{"formula": "As2OS2", "sg": "P-1", "xc": "r²SCAN+rVV10", "shear modulus [GPa]": 14.7, "Young's modulus [GPa]": 35.6, "Poisson ratio": 0.21, "crystallographic density Dx [g cm⁻³]": 3.81, "bulk modulus −V(∂P/∂V) [GPa]": 19.6, "A^U": 2.5}
{"formula": "Ca3C3S", "sg": "P1", "xc": "r²SCAN", "shear modulus [GPa]": 31.6, "Young's modulus [GPa]": 81.9, "Poisson ratio": 0.29, "crystallographic density Dx [g cm⁻³]": 2.55, "bulk modulus −V(∂P/∂V) [GPa]": 63.7, "A^U": 4.2}
{"formula": "CoPt4Zn", "sg": "P4/mmm", "xc": "r²SCAN", "shear modulus [GPa]": 84.4, "Young's modulus [GPa]": 226, "Poisson ratio": 0.34, "crystallographic density Dx [g cm⁻³]": 17.6, "bulk modulus −V(∂P/∂V) [GPa]": 232, "A^U": 0.65}
{"formula": "Sr2Pd6As", "sg": "C2/m", "xc": "r²SCAN", "shear modulus [GPa]": 29.8, "Young's modulus [GPa]": 81.4, "Poisson ratio": 0.37, "crystallographic density Dx [g cm⁻³]": 8.58, "bulk modulus −V(∂P/∂V) [GPa]": 101, "A^U": 0.57}
{"formula": "Bi2OS2", "sg": "Ibam", "xc": "r²SCAN+rVV10", "shear modulus [GPa]": 20.8, "Young's modulus [GPa]": 55.0, "Poisson ratio": 0.32, "crystallographic density Dx [g cm⁻³]": 7.64, "bulk modulus −V(∂P/∂V) [GPa]": 49.5, "A^U": 2.4}
{"formula": "Zr2Au6In", "sg": "C2/m", "xc": "r²SCAN", "shear modulus [GPa]": 35.7, "Young's modulus [GPa]": 99.0, "Poisson ratio": 0.39, "crystallographic density Dx [g cm⁻³]": 14.5, "bulk modulus −V(∂P/∂V) [GPa]": 143, "A^U": 3.0}
{"formula": "Hf3Zr2P2", "sg": "C2/m", "xc": "r²SCAN", "shear modulus [GPa]": 46.7, "Young's modulus [GPa]": 125, "Poisson ratio": 0.33, "crystallographic density Dx [g cm⁻³]": 9.64, "bulk modulus −V(∂P/∂V) [GPa]": 114, "A^U": 4.6}
{"formula": "MnFe2Rh3", "sg": "P4/mmm", "xc": "r²SCAN", "shear modulus [GPa]": 107, "Young's modulus [GPa]": 271, "Poisson ratio": 0.27, "crystallographic density Dx [g cm⁻³]": 9.58, "bulk modulus −V(∂P/∂V) [GPa]": 196, "A^U": 0.13}
{"formula": "ScNbCu", "sg": "P4/nmm", "xc": "r²SCAN", "shear modulus [GPa]": 41.8, "Young's modulus [GPa]": 110, "Poisson ratio": 0.32, "crystallographic density Dx [g cm⁻³]": 6.39, "bulk modulus −V(∂P/∂V) [GPa]": 103, "A^U": 0.78}
{"formula": "Sr6MgW4O18", "sg": "P1", "xc": "r²SCAN+U", "shear modulus [GPa]": 39.0, "Young's modulus [GPa]": 102, "Poisson ratio": 0.31, "crystallographic density Dx [g cm⁻³]": 6.24, "bulk modulus −V(∂P/∂V) [GPa]": 85.5, "A^U": 0.45}
{"formula": "CuMg30NiO32", "sg": "P4/mmm", "xc": "r²SCAN+U", "shear modulus [GPa]": 125, "Young's modulus [GPa]": 300, "Poisson ratio": 0.20, "crystallographic density Dx [g cm⁻³]": 3.81, "bulk modulus −V(∂P/∂V) [GPa]": 168, "A^U": 0.29}
{"formula": "Ta5Al3C", "sg": "P63/mcm", "xc": "r²SCAN", "shear modulus [GPa]": 132, "Young's modulus [GPa]": 323, "Poisson ratio": 0.23, "crystallographic density Dx [g cm⁻³]": 11.9, "bulk modulus −V(∂P/∂V) [GPa]": 198, "A^U": 0.01}
{"formula": "RhSi4P4", "sg": "P1", "xc": "r²SCAN", "shear modulus [GPa]": 46.4, "Young's modulus [GPa]": 122, "Poisson ratio": 0.31, "crystallographic density Dx [g cm⁻³]": 3.69, "bulk modulus −V(∂P/∂V) [GPa]": 108, "A^U": 0.78}
{"formula": "BaSrNi2As4", "sg": "Amm2", "xc": "r²SCAN", "shear modulus [GPa]": 27.7, "Young's modulus [GPa]": 74.1, "Poisson ratio": 0.34, "crystallographic density Dx [g cm⁻³]": 6.40, "bulk modulus −V(∂P/∂V) [GPa]": 75.3, "A^U": 2.6}
{"formula": "La2IrAu3Al4", "sg": "P-4m2", "xc": "r²SCAN", "shear modulus [GPa]": 37.0, "Young's modulus [GPa]": 99.9, "Poisson ratio": 0.35, "crystallographic density Dx [g cm⁻³]": 9.59, "bulk modulus −V(∂P/∂V) [GPa]": 110, "A^U": 1.1}
{"formula": "BiReO4", "sg": "Cmcm", "xc": "r²SCAN", "shear modulus [GPa]": 69.3, "Young's modulus [GPa]": 180, "Poisson ratio": 0.30, "crystallographic density Dx [g cm⁻³]": 9.57, "bulk modulus −V(∂P/∂V) [GPa]": 138, "A^U": 1.3}
{"formula": "Ti3InN", "sg": "C2/m", "experimental value": "Ti3InN (cubic, Pm-3m): density = 6.15 g/cm³ (X-ray density)", "xc": "r²SCAN", "shear modulus [GPa]": 70.6, "Young's modulus [GPa]": 182, "Poisson ratio": 0.29, "crystallographic density Dx [g cm⁻³]": 6.03, "bulk modulus −V(∂P/∂V) [GPa]": 140, "A^U": 0.77}
{"formula": "SrPdZrS3", "sg": "P21/m", "xc": "r²SCAN", "shear modulus [GPa]": 21.0, "Young's modulus [GPa]": 57.3, "Poisson ratio": 0.36, "crystallographic density Dx [g cm⁻³]": 5.01, "bulk modulus −V(∂P/∂V) [GPa]": 67.8, "A^U": 12}
{"formula": "Sc5Al2Sb", "sg": "I4/mcm", "xc": "r²SCAN", "shear modulus [GPa]": 47.0, "Young's modulus [GPa]": 116, "Poisson ratio": 0.23, "crystallographic density Dx [g cm⁻³]": 3.81, "bulk modulus −V(∂P/∂V) [GPa]": 72.2, "A^U": 0.98}
{"formula": "BaPd3Pt2", "sg": "P6/mmm", "xc": "r²SCAN", "shear modulus [GPa]": 46.5, "Young's modulus [GPa]": 124, "Poisson ratio": 0.34, "crystallographic density Dx [g cm⁻³]": 12, "bulk modulus −V(∂P/∂V) [GPa]": 122, "A^U": 0.65}
{"formula": "Zr4AsN2S", "sg": "P-6m2", "xc": "r²SCAN", "shear modulus [GPa]": 101, "Young's modulus [GPa]": 255, "Poisson ratio": 0.26, "crystallographic density Dx [g cm⁻³]": 6.74, "bulk modulus −V(∂P/∂V) [GPa]": 178, "A^U": 0.30}
{"formula": "Tl2BaTe2", "sg": "R-3m", "xc": "r²SCAN+rVV10", "shear modulus [GPa]": 13.9, "Young's modulus [GPa]": 35.2, "Poisson ratio": 0.27, "crystallographic density Dx [g cm⁻³]": 6.97, "bulk modulus −V(∂P/∂V) [GPa]": 24.7, "A^U": 3.5}
{"formula": "Ba3Pd7In2", "sg": "R-3m", "xc": "r²SCAN", "shear modulus [GPa]": 27.6, "Young's modulus [GPa]": 74.0, "Poisson ratio": 0.34, "crystallographic density Dx [g cm⁻³]": 8.75, "bulk modulus −V(∂P/∂V) [GPa]": 76.5, "A^U": 0.48}
{"formula": "La3Mg2Pt2AuIn", "sg": "Amm2", "xc": "r²SCAN", "shear modulus [GPa]": 27.2, "Young's modulus [GPa]": 72.9, "Poisson ratio": 0.34, "crystallographic density Dx [g cm⁻³]": 8.91, "bulk modulus −V(∂P/∂V) [GPa]": 75.7, "A^U": 0.48}